| crystal | space group | system | functional | average nearest-neighbor distance [Å] | geometric slab thickness excluding atomic radii [Å] | shortest nearest-neighbor distance [Å] |
|---|---|---|---|---|---|---|
| NiSrO3 | P63mc | (10-10) facet, 13.9 Å thick | HSE | 1.989 | 12.22 | 1.839 |
| CoSi | P21/c | (100) facet, 7.6 Å thick | r²SCAN | 2.255 | 5.856 | 2.222 |